| crystal | system | theory | remark | Ru 3d5/2 binding energy (referenced to the Fermi level, calibrated to one measured line) [eV] | Ru 3d5/2 core-level shift with respect to the substrate line [eV] | initial-state component of the Ru 3d5/2 binding energy shift with respect to the substrate line [eV] | relaxation contribution to the Ru 3d5/2 chemical shift with respect to the substrate peak [eV] |
|---|---|---|---|---|---|---|---|
| (2×2)-O_hcp/Ru(0001) at θ_O = 0.25 | surface Ru atom (bonded to H and 9 Ru; 1.2 Å below the adsorbate-free surface's top heavy atom) beside reacted HI (split into I (on Ru) and H (on Ru)), coverage 0.99 per nm² | r2SCAN ΔSCF on r2SCAN+rVV10 geometries | its lab check passed, but had no case like this; other products may be lower | 279.46 | -0.53 | -0.43 | -0.10 |